Computed values

We ran PBEsol on Li2O8IBr (#119) and found that its mean electron mass is 0.83 electron masses.
When AuYO2 (#12) (cell parameters taken from AuBiO2) is calculated with LDA, the mean electron mass is 0.43 electron masses.